Calculated properties

Ba2Mn2Rh2As3P (C2) by DFT-r2SCAN (remark: doubtful: it includes the strain energy of another functional's geometry) -> mixing energy relative to BaMnRhP2 and BaMnRhAs2 in the I-4m2 structure 118.4 meV/atom